Task: estimate the binary-encounter-Bethe (BEB) theory on Hartree-Fock orbitals with an ωB97M-V threshold result for gaseous IrCp(NCMe) (name: (acetonitrile)(cyclopentadienyl)iridium) (remark: not checked against measurements; Hartree-Fock's electronic state may differ from DFT's).
Answer: maximum total EI cross section 25.4 Å² and electron energy E_max at peak ionization cross section 70 eV

Task: estimate the binary-encounter-Bethe (BEB) theory on Hartree-Fock orbitals with an ωB97M-V threshold result for gaseous SeCl3 (name: selenium trichloride) (remark: not checked against measurements).
Answer: maximum total EI cross section 12.8 Å² and electron energy E_max at peak ionization cross section 69 eV

Task: estimate the binary-encounter-Bethe (BEB) theory on Hartree-Fock orbitals with an ωB97M-V threshold result for gaseous BH3(PMe3) (name: trihydrido(trimethylphosphine)boron) (remark: not checked against measurements).
Answer: maximum total EI cross section 15.0 Å² and electron energy E_max at peak ionization cross section 70 eV

Q: What does binary-encounter-Bethe (BEB) theory on Hartree-Fock orbitals with an ωB97M-V threshold give for gaseous BMe2F (name: fluorodimethylborane) (remark: not checked against measurements)?
A: The maximum total EI cross section is 8.22 Å² and the electron energy E_max at peak ionization cross section is 84 eV.

Q: What does binary-encounter-Bethe (BEB) theory on Hartree-Fock orbitals with an ωB97M-V threshold give for gaseous ZrCl3(OtBu) (name: (tert-butoxo)trichlorozirconium) (remark: not checked against measurements; Hartree-Fock's electronic state may differ from DFT's)?
A: The maximum total EI cross section is 24.2 Å² and the electron energy E_max at peak ionization cross section is 76 eV.

Q: What does binary-encounter-Bethe (BEB) theory on Hartree-Fock orbitals with an ωB97M-V threshold give for gaseous GaBr3(C2H4) (name: tribromo(ethylene)gallium) (remark: not checked against measurements)?
A: The maximum total EI cross section is 18.9 Å² and the electron energy E_max at peak ionization cross section is 67 eV.

Q: What does binary-encounter-Bethe (BEB) theory on Hartree-Fock orbitals with an ωB97M-V threshold give for gaseous ReO2(NH2) (name: amidodioxorhenium) (remark: not checked against measurements; Hartree-Fock's electronic state may differ from DFT's)?
A: The maximum total EI cross section is 9.25 Å² and the electron energy E_max at peak ionization cross section is 88 eV.

Task: estimate the binary-encounter-Bethe (BEB) theory on Hartree-Fock orbitals with an ωB97M-V threshold result for gaseous AsFCl2 (name: dichlorofluoroarsine) (remark: not checked against measurements).
Answer: maximum total EI cross section 9.78 Å² and electron energy E_max at peak ionization cross section 77 eV

Task: estimate the binary-encounter-Bethe (BEB) theory on Hartree-Fock orbitals with an ωB97M-V threshold result for gaseous VO(OMe)3 (name: trimethoxooxovanadium) (remark: not checked against measurements; Hartree-Fock's electronic state may differ from DFT's).
Answer: maximum total EI cross section 16.5 Å² and electron energy E_max at peak ionization cross section 91 eV

Task: estimate the binary-encounter-Bethe (BEB) theory on Hartree-Fock orbitals with an ωB97M-V threshold result for gaseous NbO(NH2)2 (name: diamidooxoniobium) (remark: not checked against measurements; Hartree-Fock's electronic state may differ from DFT's).
Answer: maximum total EI cross section 10.9 Å² and electron energy E_max at peak ionization cross section 81 eV

Task: estimate the binary-encounter-Bethe (BEB) theory on Hartree-Fock orbitals with an ωB97M-V threshold result for gaseous GaMe(vinyl) (name: methyl(vinyl)gallium) (remark: not checked against measurements).
Answer: maximum total EI cross section 11.3 Å² and electron energy E_max at peak ionization cross section 70 eV

Task: estimate the binary-encounter-Bethe (BEB) theory on Hartree-Fock orbitals with an ωB97M-V threshold result for gaseous 1,4-C6H4F2 (name: 1,4-difluorobenzene).
Answer: maximum total EI cross section 12.7 Å²